Simulation summary

LDA gives a sheet of BiSbSe3 in R3m (1 layer) (remark: doubtful) a VBM depth below vacuum of 5.83 eV. r²SCAN gives a (0001) slab of hexagonal O3Y2 in P-3m1, no. 164 (17.7 Å thick) a VBM depth below vacuum of 6.60 eV. GGA-PBE gives a (11-20) slab of C2SiZr in R3m, no. 160 (6.6 Å thick) a VBM depth below vacuum of 3.58 eV. LDA gives a two-dimensional crystal of MoTe4W in Cm, no. 8 (layer count 1) a VBM depth below vacuum of 5.10 eV. r²SCAN gives a two-dimensional crystal of STe3W2 a VBM depth below vacuum of 4.92 eV. GGA-PBEsol gives a (100) slab of HfO4Ti in C2/m, no. 12 (10.3 Å thick) a VBM depth below vacuum of 6.14 eV. MS2 gives a (111) slab of alpha-Li2O (7.9 Å thick) a VBM depth below vacuum of 3.99 eV. HSE06@PBE gives a (010) slab of AlAs2Ga3P2 in Cm, no. 8 (8.0 Å thick) a VBM depth below vacuum of 5.66 eV. r²SCAN gives a (11-20) slab of Al2AsP in R3m, no. 160 (11.9 Å thick) a VBM depth below vacuum of 5.77 eV. WC predicts that a (11-20) slab of CdMgTe2 in P3m1, no. 156 (6.9 Å thick) has a VBM depth below vacuum of 5.56 eV. HSE06@PBE predicts that the (001) surface of rock-salt NaCl in Fm-3m (14.0 Å film) has a VBM depth below vacuum of 7.72 eV. As measured, NaCl (Fm-3m) has an ionisation energy of 9 eV. LDA predicts that a (110) slab of zinc-blende GaSb (8.6 Å thick) has a VBM depth below vacuum of 4.62 eV. Experiment gives it an ionisation energy of 4.79 eV (single crystal, (110) face, 1x1 surface).